First-principles data

At the LDA+SOC level, the (110) surface plane of Fe₂Co in I4/mmm, no. 139 (4.0 Å thin film) shows a work function of 5.07 eV. At the DFT (LDA) level, Nb3WNi4Ge4 in Pm (remark: doubtful: it includes the strain energy of another functional's geometry) shows an energy of mixing from NbNiGe and WNiGe in the Pnma structure of -6.399 meV/atom.